DFT results

TiPt, thin (110)-oriented layer, thickness ≈ 8 Å, Ni substituted for the outermost Pt by HSE06 hybrid DFT => N(E) within ~0.2 eV of E_F 0.442 states/eV per atom
orthorhombic Y2InN(001) slab (#63), 9.6 Å thick layer by HSEsol => N(E) within ~0.2 eV of E_F 0.431 states/eV per atom
tetragonal Mn4Al3(001) slab (#139), 10.4 Å thick layer by r2SCAN meta-GGA => N(E) within ~0.2 eV of E_F 0.956 states/eV per atom
Zr2ZnAl, thin (100)-oriented layer, t_film ≈ 11 Å, surface ∥ parent {110}_tet, In replacing the outermost Al by r2SCAN meta-GGA => N(E) within ~0.2 eV of E_F 0.822 states/eV per atom
tetragonal Zr2Sb(100) slab (#139), 10.2 Å thick layer by DFT (PBEsol) => N(E) within ~0.2 eV of E_F 1.057 states/eV per atom
tetragonal CaPt2AlGe (#129) by rMS-RPBEl => N(E) within ~0.2 eV of E_F 0.560 states/eV per atom
hexagonal BaPd2Ga (#194) by DFT (PBEsol) => N(E) within ~0.2 eV of E_F 0.485 states/eV per atom
monoclinic Mg3La4Co2(110) slab (#10), 6.6 Å thick layer by DFT (PBEsol) => N(E) within ~0.2 eV of E_F 0.956 states/eV per atom
monoclinic HfNi2Te3(001) slab (#12), 7.1 Å thick layer by DFT-LDA => N(E) within ~0.2 eV of E_F 0.895 states/eV per atom
monoclinic Zr5Ru(100) slab (#12), 20.5 Å thick layer by HSE06 hybrid DFT => N(E) within ~0.2 eV of E_F 0.969 states/eV per atom
trigonal Ir2In3(0001) slab (#164), 22.0 Å thick layer by v2-sregTM => N(E) within ~0.2 eV of E_F 0.553 states/eV per atom
ScInAl (P-6m2), (11-20) surface, 7.0 Å film by WC (remark: doubtful) => N(E) within ~0.2 eV of E_F 0.741 states/eV per atom